DFT results

In experiments on unstrained MnTe (NiAs type, P63/mmc), the band gap is 1.3 eV. Calculations on MnTe (#36) ((100) in-plane biaxial strain of +2.4%) with DD-RSH-CAM yield a calculated band gap of 2.96 eV. With PBEsol, we obtain for PtAg (#164) a resistivity times mean free path, ρλ (in the basal plane) of 7.021 10⁻¹⁶ Ω m² and a resistivity times mean free path, ρλ (along c) of 15.13 10⁻¹⁶ Ω m². Calculations on Zr2TiPt3GeSi2 (#44) ([010], [001] shear strain component = +0.75%) with PBE0 yield a calculated smallest direct gap of 2.562 eV. Calculations on CaLaRh2 (#225) with optB88-vdW yield a density of states within about 0.2 eV of the Fermi level of 0.534 states/eV per atom and a mean Fermi velocity of 5.222 10⁵ m/s. Calculations on Pb3SnS4 (#166) (P = 2 GPa) with evGW@r²SCAN yield a calculated smallest direct gap of 0.335 eV. With Stillinger-Weber (force field), we obtain for Cd8S6SeTe (#160) ([0001] axis strained by +2%, remaining dimensions unchanged) an energy relative to the unstrained cell of 3.590 meV/atom and a uniaxial stress, positive in tension of 2.167 GPa. With HSE06+BSE, we obtain for SrO2 (#63) a binding energy of the lowest direct exciton of 2.551 eV. Calculations on Ti4AuCu (#123) with PBEsol yield a calculated band gap of 0.00 eV.